Computed values

An In atom (bonded to 5 O and 1 H; to 6 O without the defect; 2.12 Å from the defect) at an O vacancy holding one H (charge +1; as H on metal; the missing O was bonded to 3 In; nearest metals In at 1.9 Å, In at 2.1 Å, In at 2.1 Å, Zn at 3.2 Å and Zn at 3.4 Å) in amorphous InGaZnO4 of low density (4.75 g/cm³) was studied in r2SCAN (remark: such values missed their lab check, which had only other elements; a learned potential made the glass), where its ¹¹⁵In NMR quadrupolar coupling parameter C_Q equals -242 MHz and its ηQ equals 0.55.